DFT results

zirconium tantalum carbide ZrTaC2 (space group P4/mmm), (110)-oriented surface, slab thickness = 9.2 Å
functional: PBEsol
density of states within about 0.2 eV of the Fermi level: 0.230 states/eV per atom

rhombohedral Sb (space group R-3m), (11-20) surface, 13.0 Å film
functional: PBEsol
density of states within about 0.2 eV of the Fermi level: 0.317 states/eV per atom

NbTaAsP (space group Imm2), (010)-oriented surface, slab thickness = 10.2 Å
functional: PBE
density of states within about 0.2 eV of the Fermi level: 0.563 states/eV per atom

Ti2Si3Ge (space group C2), (100) surface, 8.5 Å film
functional: PBE
density of states within about 0.2 eV of the Fermi level: 0.487 states/eV per atom

PtSeTe (space group P3m1), (11-20)-oriented surface, slab thickness = 9.8 Å
functional: PBE
density of states within about 0.2 eV of the Fermi level: 0.380 states/eV per atom

MoRu (space group Pm-3m)
functional: PBEsol
density of states within about 0.2 eV of the Fermi level: 2.016 states/eV per atom
mean Fermi velocity: 3.261 10⁵ m/s
spin polarisation near the Fermi level: 15.64 %
largest spin moment on one atom: 0.314 μB

MnP-type PtSi
functional: vdW-DF-cx
density of states within about 0.2 eV of the Fermi level: 0.230 states/eV per atom

B2 AlCo, (110)-oriented surface, slab thickness = 10.0 Å
functional: r2SCAN
density of states within about 0.2 eV of the Fermi level: 0.538 states/eV per atom

hafnium titanium niobium nitride HfTi2NbN4 (space group C2/m), (010)-oriented surface, slab thickness = 6.1 Å
functional: PBEsol
density of states within about 0.2 eV of the Fermi level: 0.515 states/eV per atom

platinum silicide Pt2Si (space group I4/mmm), (100)-oriented surface, slab thickness = 3.9 Å
functional: LDA
remark: doubtful
density of states within about 0.2 eV of the Fermi level: 0.425 states/eV per atom

C49 TiSi2 (space group Cmcm), (110) surface, 10.3 Å film
functional: PW91
density of states within about 0.2 eV of the Fermi level: 0.463 states/eV per atom

TaHfSSe3 (space group Cm), sheet, 2-layer stack
functional: PBE+D3(BJ)
density of states within about 0.2 eV of the Fermi level: 0.344 states/eV per atom